Computed values

When the Sc(V) defect in InVO4 (Cmcm, #63) (sublattice concentration 1/6) is calculated with HSE06, the substitution energy is 3.4 eV.
We ran r²SCAN on Au substituting for In in Ni3In (P63/mmc) (1 in 6) (remark: doubtful) and found that its substitution energy is 0.9 eV.